Simulation summary

optB88-vdW on rev-vdW-DF2 geometries gives an ordered monolayer of the thiol C12H26S (R-SH → RS* + ½ H2, R = dodecyl) on adsorbate-free Ta(110) surface (3.72 molecules per nm², 2 per cell) (remark: this kind of calculation missed its lab check; such changes were mostly too negative; noisy by about 0.05 eV) a work function shift ΔΦ on coating of -2.08 eV.

rev-vdW-DF2 gives an ordered monolayer of the carboxylic acid C9H18O2 (R-COOH → RCOO* + ½ H2, R = octyl) on adsorbate-free Mo(110) surface (3.58 molecules per nm², 1 per cell) (remark: this kind of calculation missed its lab check; such changes were mostly too negative; a carboxylate has bent over, and binds through its carbon too) a work function shift ΔΦ on coating of -0.93 eV.

rev-vdW-DF2 gives an ordered monolayer of the thiol C12H10S (R-SH → RS* + ½ H2, R = biphenyl-4-yl) on adsorbate-free W(110) surface (4.04 molecules per nm², 2 per cell) (remark: this kind of calculation missed its lab check; such changes were mostly too negative) a work function shift ΔΦ on coating of -1.66 eV.

r2SCAN+rVV10 on rev-vdW-DF2 geometries predicts that an ordered monolayer of the carboxylic acid C11H5F17O2 (R-COOH → RCOO* + H*, R = 1H,1H,2H,2H-perfluorodecyl, H* on a surface anion) on (001) face of bare monoclinic HfO2 (1.9 molecules per nm², 1 per cell) (remark: this kind of calculation missed its lab check; such changes were mostly too negative; includes a rearrangement of the surface) has a work function shift ΔΦ on coating (vacuum-level step, excluding band bending) of -0.24 eV.

rev-vdW-DF2 predicts that an ordered monolayer of the amine C10H6F17N (R-NH2 → RNH2*, R = 1H,1H,2H,2H-perfluorodecyl) on bare α-Al2O3(0001) (2.56 molecules per nm², 1 per cell) (remark: this kind of calculation missed its lab check; such changes were mostly too negative) has a work function shift ΔΦ on coating (vacuum-level step, excluding band bending) of -2.03 eV.

BEEF-vdW on rev-vdW-DF2 geometries predicts that an ordered monolayer of the carboxylic acid C11H5F17O2 (R-COOH → RCOO* + ½ H2, R = 1H,1H,2H,2H-perfluorodecyl) on bare Cu(111) (3.04 molecules per nm², 1 per cell) (remark: this kind of calculation missed its lab check; such changes were mostly too negative) has a work function shift ΔΦ on coating of 1.03 eV.

BEEF-vdW on rev-vdW-DF2 geometries predicts that an ordered monolayer of the thiol C11H24OS (R-SH → RS* + ½ H2, R = 11-hydroxyundecyl) on pristine TiN(100) (3.74 molecules per nm², 1 per cell) (remark: this kind of calculation missed its lab check; such changes were mostly too negative) has a work function shift ΔΦ on coating of 0.93 eV.

BEEF-vdW on rev-vdW-DF2 geometries predicts that an ordered monolayer of the phosphonic acid C11H25O4P (R-PO(OH)2 → RPO3H* + ½ H2, R = 11-hydroxyundecyl) on adsorbate-free Co(0001) surface (3.17 molecules per nm², 1 per cell) (remark: this kind of calculation missed its lab check; such changes were mostly too negative) has a work function shift ΔΦ on coating of -0.42 eV.

BEEF-vdW on rev-vdW-DF2 geometries predicts that an ordered monolayer of the thiol C11H22S (R-SH → RS* + ½ H2, R = undec-10-enyl) on bare Ru(0001) (3.97 molecules per nm², 1 per cell) (remark: this kind of calculation missed its lab check; such changes were mostly too negative) has a work function shift ΔΦ on coating of -1.85 eV.

optB88-vdW on rev-vdW-DF2 geometries predicts that an ordered monolayer of the carboxylic acid C7H5F9O2 (R-COOH → RCOO* + H*, R = 1H,1H,2H,2H-perfluorohexyl, H* on a surface anion) on pristine Cu2O(111) (1.61 molecules per nm², 1 per cell) (remark: this kind of calculation missed its lab check; such changes were mostly too negative; a non-stoichiometric surface may be more stable; includes a rearrangement of the surface) has a work function shift ΔΦ on coating (vacuum-level step, excluding band bending) of -0.57 eV.

r2SCAN+rVV10 on rev-vdW-DF2 geometries predicts that an ordered monolayer of the thiol C8H18S (R-SH → RS* + H*, R = octyl, H* on a surface anion) on (-111) face of bare monoclinic ZrO2 (4.51 molecules per nm², 2 per cell) (remark: this kind of calculation missed its lab check; such changes were mostly too negative; protons moved, so the layer isn't quite the equation's product) has a work function shift ΔΦ on coating (vacuum-level step, excluding band bending) of -0.51 eV.

rev-vdW-DF2 predicts that an ordered monolayer of the phosphonic acid C2H7O3P (R-PO(OH)2 → RPO3H* + H*, R = ethyl, H* on a surface anion) on adsorbate-free anatase TiO2(101) (3.45 molecules per nm², 2 per cell) (remark: this kind of calculation missed its lab check; such changes were mostly too negative) has a work function shift ΔΦ on coating (vacuum-level step, excluding band bending) of -1.52 eV.

optB88-vdW on rev-vdW-DF2 geometries gives an ordered monolayer of the phosphonic acid C12H11O3P (R-PO(OH)2 → RPO3H* + H*, R = biphenyl-4-yl, H* on a surface anion) on (001) face of bare monoclinic WO3 (1.84 molecules per nm², 1 per cell) (remark: this kind of calculation missed its lab check; such changes were mostly too negative; protons moved, so the layer isn't quite the equation's product) a work function shift ΔΦ on coating (vacuum-level step, excluding band bending) of -1.09 eV.

rev-vdW-DF2 predicts that an ordered monolayer of the phosphonic acid C8H19O3P (R-PO(OH)2 → RPO3* + H2, R = octyl) on bare Au(111) (4.58 molecules per nm², 1 per cell) (remark: this kind of calculation missed its lab check; such changes were mostly too negative; without the herringbone reconstruction) has a work function shift ΔΦ on coating of -0.05 eV.